DFT results

PBEsol predicts that TaVCr2W2Mo2 in P-4m2 has an average volume per atom of 14 Å³/atom.